Crystal	Space group	Theory	Result	observed
zinc blende Ge0.5Si0.5	-	a calculation of effective masses (r²SCAN on HSE06's structure, without spin-orbit coupling)	abs(E_c↑ − E_c↓) 0.00 eV; energy separation to the next conduction band at the CBM 0.74 eV; smallest energy separation to the next band among states near the valence band maximum 0.00 eV; lowest hole effective mass in any crystal direction 0.26 m_0; largest principal effective mass of holes 0.26 m_0; splitting between the spin-up and spin-down valence band maxima 0.00 eV	-
wurtzite GaN	P63mc	a calculation of effective masses (r²SCAN on HSE06's structure, without spin-orbit coupling)	abs(E_c↑ − E_c↓) 0.00 eV; energy separation to the next conduction band at the CBM 2.46 eV; smallest energy separation to the next band among states near the valence band maximum 0.00 eV; lowest hole effective mass in any crystal direction 1.48 m_0; largest principal effective mass of holes 1.60 m_0; splitting between the spin-up and spin-down valence band maxima 0.00 eV	hole mass 0.8 m_e (wurtzite)
K3 O8 Ta1	I-42m	a calculation of effective masses (r²SCAN on HSE06's structure, without spin-orbit coupling)	abs(E_c↑ − E_c↓) 0.00 eV; energy separation to the next conduction band at the CBM 0.08 eV; smallest energy separation to the next band among states near the valence band maximum 0.09 eV; lowest hole effective mass in any crystal direction 4.08 m_0; largest principal effective mass of holes 36.64 m_0; splitting between the spin-up and spin-down valence band maxima 0.00 eV	-
zircon-type LuVO4	I41/amd	a calculation of effective masses (r²SCAN on HSE06's structure, without spin-orbit coupling)	abs(E_c↑ − E_c↓) 0.00 eV; energy separation to the next conduction band at the CBM 0.60 eV; smallest energy separation to the next band among states near the valence band maximum 0.05 eV; lowest hole effective mass in any crystal direction 4.84 m_0; largest principal effective mass of holes 8.41 m_0; splitting between the spin-up and spin-down valence band maxima 0.00 eV	-
Ca3Nb4O12F2	R-3m	a calculation of effective masses (r²SCAN on HSE06's structure, without spin-orbit coupling)	abs(E_c↑ − E_c↓) 0.00 eV; energy separation to the next conduction band at the CBM 0.00 eV; smallest energy separation to the next band among states near the valence band maximum 0.02 eV; lowest hole effective mass in any crystal direction 1.57 m_0; splitting between the spin-up and spin-down valence band maxima 0.00 eV; energy separation between the highest and second-highest valence bands at the VBM k-point 0.41 eV	-
C1 S1 Y2	R-3m	a calculation of effective masses (r²SCAN on HSE06's structure, without spin-orbit coupling)	abs(E_c↑ − E_c↓) 0.00 eV; energy separation to the next conduction band at the CBM 4.24 eV; smallest energy separation to the next band among states near the valence band maximum 0.00 eV; lowest hole effective mass in any crystal direction 0.48 m_0; largest principal effective mass of holes 0.51 m_0; splitting between the spin-up and spin-down valence band maxima 0.00 eV	-
K2MgSnTe4	I-42m	a calculation of effective masses (r²SCAN on HSE06's structure, without spin-orbit coupling)	abs(E_c↑ − E_c↓) 0.00 eV; energy separation to the next conduction band at the CBM 2.25 eV; smallest energy separation to the next band among states near the valence band maximum 0.01 eV; lowest hole effective mass in any crystal direction 0.63 m_0; largest principal effective mass of holes 1.31 m_0; splitting between the spin-up and spin-down valence band maxima 0.00 eV	-
Li2Ti4O9	P-3c1	a calculation of effective masses (r²SCAN on HSE06's structure, without spin-orbit coupling)	abs(E_c↑ − E_c↓) 0.00 eV; energy separation to the next conduction band at the CBM 0.15 eV; smallest energy separation to the next band among states near the valence band maximum 0.00 eV; lowest hole effective mass in any crystal direction 3.48 m_0; largest principal effective mass of holes 6.39 m_0; splitting between the spin-up and spin-down valence band maxima 0.00 eV	-
ordered Mg0.25Zn0.75O	Cm	a calculation of effective masses (r²SCAN on HSE06's structure, without spin-orbit coupling)	abs(E_c↑ − E_c↓) 0.00 eV; energy separation to the next conduction band at the CBM 4.47 eV; smallest energy separation to the next band among states near the valence band maximum 0.00 eV; lowest hole effective mass in any crystal direction 1.43 m_0; largest principal effective mass of holes 4.60 m_0; splitting between the spin-up and spin-down valence band maxima 0.00 eV	-
ordered Cd0.25Zn0.75O	P3m1	a calculation of effective masses (r²SCAN on HSE06's structure, without spin-orbit coupling)	abs(E_c↑ − E_c↓) 0.00 eV; energy separation to the next conduction band at the CBM 2.60 eV; smallest energy separation to the next band among states near the valence band maximum 0.00 eV; lowest hole effective mass in any crystal direction 1.81 m_0; largest principal effective mass of holes 13.06 m_0; splitting between the spin-up and spin-down valence band maxima 0.00 eV	-
Ga4 Hg1 Sb4 Te1	R3m	a calculation of effective masses (r²SCAN on HSE06's structure, without spin-orbit coupling)	abs(E_c↑ − E_c↓) 0.00 eV; energy separation to the next conduction band at the CBM 0.39 eV; smallest energy separation to the next band among states near the valence band maximum 0.00 eV; lowest hole effective mass in any crystal direction 0.24 m_0; largest principal effective mass of holes 0.82 m_0; splitting between the spin-up and spin-down valence band maxima 0.00 eV	-